First-principles data

| Crystal | Space group | Method | Result |
|---|---|---|---|
| AgK$_5$O$_2$Se | P4/mmm | r2SCAN+SOC | spin-splitting energy ΔE (VB) 0.00 meV; spin-splitting parameter α of the valence band 0.00 eV Å; conduction-band spin splitting 0.00 meV; linear spin-splitting coefficient of the conduction band 0.00 eV Å |
| cesium sodium thallium antimonide Cs$_2$NaTlSb$_2$ | Ibam | r2SCAN+SOC | spin-splitting energy ΔE (VB) 0.00 meV; spin-splitting parameter α of the valence band 0.00 eV Å; conduction-band spin splitting 0.00 meV; linear spin-splitting coefficient of the conduction band 0.00 eV Å |
| thorium titanium oxide ThTiO$_4$ | I4$_1$/amd | r2SCAN+SOC | spin-splitting energy ΔE (VB) 0.00 meV; spin-splitting parameter α of the valence band 0.00 eV Å; conduction-band spin splitting 0.00 meV; linear spin-splitting coefficient of the conduction band 0.00 eV Å |
| Rb3La2AcTe6 | C2/m | r2SCAN+SOC | spin-splitting energy ΔE (VB) 0.00 meV; spin-splitting parameter α of the valence band 0.00 eV Å; conduction-band spin splitting 0.00 meV; linear spin-splitting coefficient of the conduction band 0.00 eV Å |
| C$_{12}$H$_{30}$N$_2$O$_7$ | R3 | r2SCAN+SOC | spin-splitting energy ΔE (VB) 0.00 meV; conduction-band spin splitting 0.00 meV |
| cesium thallium calcium chloride CsTl$_2$CaCl$_5$ | Immm | r2SCAN+SOC | spin-splitting energy ΔE (VB) 0.00 meV; spin-splitting parameter α of the valence band 0.00 eV Å; conduction-band spin splitting 0.00 meV; linear spin-splitting coefficient of the conduction band 0.00 eV Å |
| gallium aluminum oxide GaAl$_3$O$_6$ | R$\bar{3}$ | r2SCAN+SOC | spin-splitting energy ΔE (VB) 0.00 meV; spin-splitting parameter α of the valence band 0.00 eV Å; conduction-band spin splitting 0.00 meV; linear spin-splitting coefficient of the conduction band 0.00 eV Å |
| CaF$_3$H | Cmce | r2SCAN+SOC | spin-splitting energy ΔE (VB) 0.00 meV; spin-splitting parameter α of the valence band 0.00 eV Å; conduction-band spin splitting 0.00 meV; linear spin-splitting coefficient of the conduction band 0.00 eV Å |
| rubidium sodium indium oxide Rb$_2$NaInO$_3$ | Cmme | r2SCAN+SOC | spin-splitting energy ΔE (VB) 0.00 meV; spin-splitting parameter α of the valence band 0.00 eV Å; conduction-band spin splitting 0.00 meV; linear spin-splitting coefficient of the conduction band 0.00 eV Å |
| C$_4$H$_8$K$_2$N$_4$NiO$_{10}$ | P2$_1$/c | r2SCAN+SOC | spin-splitting energy ΔE (VB) 0.00 meV; spin-splitting parameter α of the valence band 0.00 eV Å; conduction-band spin splitting 0.00 meV; linear spin-splitting coefficient of the conduction band 0.00 eV Å |
| barium strontium titanium oxide BaSr$_2$TiO$_5$ | Immm | r2SCAN+SOC | spin-splitting energy ΔE (VB) 0.00 meV; spin-splitting parameter α of the valence band 0.00 eV Å; conduction-band spin splitting 0.00 meV; linear spin-splitting coefficient of the conduction band 0.00 eV Å |
| AlIMgO$_6$ | P$\bar{3}$1c | r2SCAN+SOC | spin-splitting energy ΔE (VB) 0.00 meV; spin-splitting parameter α of the valence band 0.00 eV Å; conduction-band spin splitting 0.00 meV; linear spin-splitting coefficient of the conduction band 0.00 eV Å |
| CuGeScSe$_3$ | Cmcm | r2SCAN+SOC | spin-splitting energy ΔE (VB) 0.00 meV; spin-splitting parameter α of the valence band 0.00 eV Å; conduction-band spin splitting 0.00 meV; linear spin-splitting coefficient of the conduction band 0.00 eV Å |
| cesium hafnium molybdenum oxide Cs$_2$HfMo$_3$O$_{12}$ | C2/c | r2SCAN+SOC | spin-splitting energy ΔE (VB) 0.00 meV; spin-splitting parameter α of the valence band 0.00 eV Å; conduction-band spin splitting 0.00 meV; linear spin-splitting coefficient of the conduction band 0.00 eV Å |
| lithium strontium niobium oxide Li$_2$SrNb$_2$O$_7$ | Cmcm | r2SCAN+SOC | spin-splitting energy ΔE (VB) 0.00 meV; spin-splitting parameter α of the valence band 0.00 eV Å; conduction-band spin splitting 0.00 meV; linear spin-splitting coefficient of the conduction band 0.00 eV Å |
| Ca6Bi2AsP | P21/c | r2SCAN+SOC | spin-splitting energy ΔE (VB) 0.00 meV; spin-splitting parameter α of the valence band 0.00 eV Å; conduction-band spin splitting 0.00 meV; linear spin-splitting coefficient of the conduction band 0.00 eV Å |
| O$_7$P$_2$Si | P$\bar{1}$ | r2SCAN+SOC | spin-splitting energy ΔE (VB) 0.00 meV; spin-splitting parameter α of the valence band 0.00 eV Å; conduction-band spin splitting 0.00 meV; linear spin-splitting coefficient of the conduction band 0.00 eV Å |
| mercury beryllium sulfide Hg$_3$BeS$_4$ | I$\bar{4}$2m | r2SCAN+SOC | spin-splitting energy ΔE (VB) 0.00 meV; spin-splitting parameter α of the valence band 0.21 eV Å; conduction-band spin splitting 0.00 meV |
| rubidium sodium osmium oxide Rb$_2$Na$_2$OsO$_6$ | C2/m | r2SCAN+SOC | spin-splitting energy ΔE (VB) 0.00 meV; spin-splitting parameter α of the valence band 0.00 eV Å; conduction-band spin splitting 0.00 meV; linear spin-splitting coefficient of the conduction band 0.00 eV Å |
| ClMoNa$_3$O$_4$ | P4/nmm | r2SCAN+SOC | spin-splitting energy ΔE (VB) 0.00 meV; spin-splitting parameter α of the valence band 0.00 eV Å; conduction-band spin splitting 0.00 meV; linear spin-splitting coefficient of the conduction band 0.00 eV Å |
| Ca5As8 | C2/m | r2SCAN+SOC | spin-splitting energy ΔE (VB) 0.00 meV; spin-splitting parameter α of the valence band 0.00 eV Å; conduction-band spin splitting 0.00 meV; linear spin-splitting coefficient of the conduction band 0.00 eV Å |
| HLi$_6$O$_5$P | F$\bar{4}$3m | r2SCAN+SOC | spin-splitting energy ΔE (VB) 0.00 meV; conduction-band spin splitting 0.00 meV |
| LiC2O2 | C2/m | r2SCAN+SOC | spin-splitting energy ΔE (VB) 0.00 meV; spin-splitting parameter α of the valence band 0.00 eV Å; conduction-band spin splitting 0.00 meV; linear spin-splitting coefficient of the conduction band 0.00 eV Å |
| CeS$_6$Sb$_2$Tl$_2$ | C2/m | r2SCAN+SOC | spin-splitting energy ΔE (VB) 0.00 meV; spin-splitting parameter α of the valence band 0.00 eV Å; conduction-band spin splitting 0.00 meV; linear spin-splitting coefficient of the conduction band 0.00 eV Å |